Simulation summary

HfCl4/β-Mo2N(001) (clean surface), coverage 0.69 per nm², intact by rev-vdW-DF2 (remark: the surface is metastable, as it has a lower form) -> minimum Hf-Mo distance between adsorbate Hf and surface Mo 2.93 Å